Simulation summary

- tetragonal Ga$_{2}$InSn$_{3}$ (I-4m2, no. 119): PET-OMAD-S (machine-learned potential) (remark: doubtful: the cell and its end members may not have kept one structure) energy relative to the composition-weighted average of GaSn and InSn in their I-4m2 forms 12.3 meV/atom